Calculated properties

Compound & Case & Method & Remark & Emission bandwidth at 0 K for electron capture by a center of charge +3 [eV] \\
\hline
monoclinic HfO$_{2}$ & interstitial Co, μ$_{tot}$(q = +3) = 2 μB, μ$_{tot}$(q = +2) = 1 μB & HISS & such values missed their lab check & 0.53 \\